Computed values

At the PET-MAD-S 1.6 (machine-learned potential) level, NaLiTaNbO6 (R3) (+0.5% uniaxial strain along [1-100]) shows an elastic strain energy of 0.169 meV atom⁻¹ and a uniaxial normal stress (compression negative) of 0.930 GPa.